DFT results

r²SCAN gives LuBi3O6 in R-3 a magnetic moment of 0.00 μB/atom. r²SCAN predicts that Nb2Ti2BaO6 in P4/mmm has a magnetic moment of 0.00 μB/atom. r²SCAN predicts that Al4GaFe7 in P-3m1 has a magnetic moment of 1.39 μB/atom. r²SCAN gives SrInGe in P4/nmm a magnetic moment of 0.00 μB/atom. r2SCAN+rVV10 gives Cd2GeSiAs4 in I-4 a magnetic moment of 0.00 μB/atom. r²SCAN predicts that ordered ScTe0.5S0.5 in R3m has a magnetic moment of 0.00 μB/atom. r²SCAN gives FeN in F-43m a magnetic moment of 0.00 μB/atom. r²SCAN predicts that Cr2Y2C3 in C2/m has a magnetic moment of 0.00 μB/atom. r²SCAN gives FeSi-type TcSi a magnetic moment of 0.00 μB/atom. r²SCAN predicts that Sn2Ba3O7 in I4/mmm has a magnetic moment of 0.00 μB/atom. r²SCAN predicts that ordered YTe0.25Se0.75 in P63/mmc has a magnetic moment of 0.00 μB/atom. r²SCAN gives Al5Cu2Dy in Immm (remark: 4f moments left out) a magnetic moment of 0.00 μB/atom. r²SCAN gives weberite-type TaY3O7 in C2221 a magnetic moment of 0.00 μB/atom. r²SCAN gives Sc6SiSe5 in C2/m a magnetic moment of 0.00 μB/atom. r²SCAN gives CrB-type ScSi in Cmcm a magnetic moment of 0.00 μB/atom. r²SCAN predicts that A15 Mo3Al in Pm-3n has a magnetic moment of 0.00 μB/atom.